Computed values

crystal	space group	theory	result
Gd1 Na1 Po2	R3̄m	r²SCAN+rVV10	magnetization M 0.00 Bohr magnetons per atom
Ba1 In1 Mg1	Imm2	DFT-r2SCAN	g(E_F) 0.54 per eV per atom
Sn2 Y1 Zn1	P4/mmm	DFT-r2SCAN	hyperbolic window width 0.00 eV; average imaginary part of the interband relative permittivity (800–2500 nm) 42
Ca2 Ga4 Ir3 Pd1	P4̄m2	DFT-r2SCAN	ε_2^inter(0.5 eV) 59; ε_2^inter(0.75 eV) 60; ε_2^inter(1 eV) 39; ε_2^inter(1.25 eV) 30; ε_2^inter(1.5 eV) 27; ε_2^inter(2 eV) 22